Relaxed structures from a DFT study of atomic C adsorbed on Si-terminated tetragonal MoSi2(112) precovered with 9.7 CO per nm²

They can include metastable forms and reference structures, such as a clean host or a free molecule. Learned potentials proposed many of the starting structures, and made any amorphous part.

A slab (C12Mo24O12Si60), relaxed in rev-vdW-DF2 with the first 48 atoms held:
108
Lattice="12.8556 0 0 -3.222 9.6417 0 0 0 25" pbc="T T F"
Si 3.178 3.18 6
Si 9.606 3.18 6
Si -0.039 6.394 6
Si 6.389 6.394 6
Si 3.172 9.608 6
Si 9.6 9.608 6
Si 5.609 2.397 6.673
Si 12.036 2.397 6.673
Si 2.392 5.611 6.673
Si 8.82 5.611 6.673
Si -0.825 8.825 6.673
Si 5.603 8.825 6.673
Mo 1.581 1.583 7.321
Mo 8.009 1.583 7.321
Mo 4.793 4.797 7.321
Mo 11.22 4.797 7.321
Mo 1.576 8.011 7.321
Mo 8.004 8.011 7.321
Si 3.982 0.769 7.968
Si 10.41 0.769 7.968
Si 0.765 3.983 7.968
Si 7.193 3.983 7.968
Si 3.977 7.197 7.968
Si 10.404 7.197 7.968
Si 3.196 3.199 8.641
Si 9.624 3.199 8.641
Si -0.02 6.413 8.641
Si 6.407 6.413 8.641
Si 3.191 9.627 8.641
Si 9.619 9.627 8.641
Mo 5.597 2.385 9.289
Mo 12.024 2.385 9.289
Mo 2.38 5.599 9.289
Mo 8.808 5.599 9.289
Mo -0.836 8.813 9.289
Mo 5.591 8.813 9.289
Si 1.57 1.571 9.937
Si 7.997 1.571 9.937
Si 4.781 4.785 9.937
Si 11.209 4.785 9.937
Si 1.564 7.999 9.937
Si 7.992 7.999 9.937
Si 4 0.787 10.609
Si 10.428 0.787 10.609
Si 0.784 4.001 10.609
Si 7.212 4.001 10.609
Si 3.995 7.215 10.609
Si 10.423 7.215 10.609
Mo 3.212 3.175 11.316
Mo 9.596 3.163 11.307
Mo -0.047 6.429 11.309
Mo 6.4 6.399 11.305
Mo 3.174 9.604 11.331
Mo 9.614 9.64 11.307
Si 8.897 5.523 11.822
Si 2.402 5.576 11.837
Si 12.019 2.409 11.916
Si -0.873 8.823 11.912
Si 5.559 8.829 11.913
Si 5.588 2.393 11.952
Si 8.013 8.178 12.42
Si 4.833 4.815 12.624
Si 1.559 8.006 12.623
Si 1.578 1.605 12.671
Si 8.048 1.582 12.689
Si 11.224 4.815 12.671
Mo 0.794 4.04 13.118
Mo 10.441 0.777 13.295
Mo 10.365 7.201 13.26
Mo 4.002 0.785 13.355
Mo 7.248 3.998 13.354
Mo 4.002 7.211 13.405
Si 7.84 6.375 13.833
Si 3.176 9.623 13.836
Si 9.718 3.193 13.875
Si -0.078 6.331 13.901
Si 0 0.021 13.954
Si 2.97 3.179 14.116
Si 2.187 5.711 14.391
Si 6.242 8.226 14.367
Si -0.65 8.612 14.491
Si -0.286 2.391 14.593
Si 5.557 2.532 14.572
Si 5.518 5.749 14.958
C 10.089 6.631 15.167
C 10.216 0.722 15.309
C 7.72 3.964 15.316
C 3.581 7.79 15.275
C 3.973 0.69 15.362
C 6.72 1.266 15.437
C 4.257 3.564 15.373
C 11.096 3.357 15.5
C -1.961 9.291 15.713
O 4.616 4.736 15.994
C 6.303 7.228 16.095
C 0.801 2.445 16.244
C 1.816 5.662 16.22
O 9.966 6.394 16.297
O 7.315 1.063 16.442
O 3.362 7.991 16.407
O 4.014 0.622 16.528
O 10.191 0.744 16.471
O 7.928 3.974 16.46
O 10.912 3.804 16.577
O -2.368 9.248 16.824
O 6.755 7.322 17.189
O 1.529 5.567 17.327
O 0.907 2.705 17.357
